First-principles data

crystal; case; method; remark; energy to move that O into the electrode [eV]
ferroelectric orthorhombic (Pca2_1) Hf0.5Zr0.5O2(001) sandwiched between CoAl(110) electrodes under short-circuit conditions; 8 cation planes thick, ordered alloy, CsCl-type CoAl strained to fit the film, abrupt single-domain model, polarization counted from cubic fluorite, polarized from bottom to top, with one O moved from the film's outermost layer into the electrode at the top interface, one per 79 Å², neutral cell; spin-polarized r²SCAN+rVV10 on geometries relaxed without spin; "not checked against measurements; the electrode is strained by up to 6.9%; an unfinished lab check has two electrodes in the wrong order"; 3.05
polar Pca2_1 Hf0.5Zr0.5O2(001) slab between the (110) faces of two rhodium electrodes shorted together; 8 cation planes thick, ordered alloy, fcc Rh strained to fit the film, abrupt single-domain model, polarization counted from cubic fluorite, polarized from bottom to top, with one O moved from the film's outermost layer into the electrode at the top interface, one per 79 Å², neutral cell; r²SCAN+rVV10; "not checked against measurements; an unfinished lab check has two electrodes in the wrong order"; 3.73
polar Pca2_1 Hf0.5Zr0.5O2(001) slab between the (110) faces of two molybdenum electrodes shorted together; 8 cation planes thick, ordered alloy, bcc Mo strained to fit the film, abrupt single-domain model, polarization counted from cubic fluorite, polarized from bottom to top, with one O moved from the film's outermost layer into the electrode at the top interface, one per 79 Å², neutral cell; RPBE on r²SCAN+rVV10 geometries; "not checked against measurements; an unfinished lab check has two electrodes in the wrong order"; 2.72
polar Pca2_1 Hf0.5Zr0.5O2(001) slab between the (110) faces of two iridium electrodes shorted together; 8 cation planes thick, ordered alloy, fcc Ir strained to fit the film, abrupt single-domain model, polarization counted from cubic fluorite, polarized from bottom to top, with one O moved from the film's outermost layer into the electrode at the top interface, one per 79 Å², neutral cell; PBEsol with a finer k-mesh on r²SCAN+rVV10 geometries; "not checked against measurements; an electrode reconstructed; the defect is spread over several sites; an unfinished lab check has two electrodes in the wrong order"; 4.96